{"formula": "SnSSe", "case": "atomically thin sheet", "xc": "LDA", "calculated Eg [eV]": 0.82}
{"formula": "ZnSiP2", "sg": "R3m", "case": "(11-20) surface, 7.5 Å film", "xc": "PBEsol", "surface energy γ [J m⁻²]": 0.69}
{"formula": "cubic CdSe", "sg": "No. 216", "case": "chlorine substitutional on selenium (ClSe), 1 in 16", "xc": "PBEsol", "remark": "doubtful", "substitutional energy [eV]": 0.26}
{"formula": "Si3C2Ge", "sg": "No. 119", "case": "bismuth substitutional on silicon (BiSi) (next to 4 C), 1 in 15", "xc": "r²SCAN", "remark": "doubtful: it includes the strain energy of another functional's geometry", "substitutional energy [eV]": 3.82}
{"formula": "La2GaAl2As", "sg": "No. 44", "xc": "MACE-MPA-0 (machine-learned potential)", "GH [GPa]": 40.71, "polycrystalline Young's modulus (Hill) [GPa]": 102.0}
{"formula": "Sn2Si3CGe4", "sg": "Imm2", "case": "Bi substituting for Ge (site 1 of 4), 12.5% Bi", "xc": "r²SCAN", "lattice parameter a [Å]": 3.975, "cell length b [Å]": 3.952, "c-axis length [Å]": 28.29, "average of the 4 shortest interatomic distances from the doping site [Å]": 2.643, "volumetric strain based on volume per atom [%]": 4.091}
{"formula": "Ca6N2AsP", "sg": "No. 31", "xc": "PET-MAD-S 1.6 (machine-learned potential)", "formation energy from the elements [eV per atom]": -1.27}
{"formula": "MgZn5O6", "sg": "P31m", "case": "F substituting for O (site 2 of 3), 1 in 18", "xc": "PBEsol", "lattice parameter a [Å]": 5.634, "c-axis length [Å]": 5.242, "average of the 4 shortest interatomic distances from the doping site [Å]": 2.173, "volumetric strain based on volume per atom [%]": 1.772}